| Crystal | Space group | System | Functional | Total magnetic moment per atom [μB/atom] |
|---|---|---|---|---|
| OsCsF6 | R-3m, #166 | - | DFT-r2SCAN | 0.38 |
| Al3NiTi2 | - | (10-10) surface slab, thickness t ≈ 9 Å (ordered-cell indices), Si substitution at the outermost Al sites | DFT-r2SCAN | 0.38 |
| CrRb2Cl4(100) surface | I4/mmm, #139 | thickness t = 9.9 Å | PBEsol+U | 0.57 |
| AlNi4(001) surface | Imma, #74 | thickness t = 17.8 Å | DFT-PBEsol | 0.14 |
| Co4Fe2CGe2(101) surface | I4/mmm, #139 | thickness t = 8.3 Å | DFT-PBEsol | 0.53 |
| VOF(001) surface | P41212, #92 | thickness t = 6.1 Å | r2SCAN+D3(BJ)-ATM | 0.67 |
| Rh9Ta2Pu | P-3m1, #164 | - | DFT-r2SCAN | 0.32 |
| Ho2SbO2 | I4/mmm, #139 | - | PBEsol+SOC | 1.51 |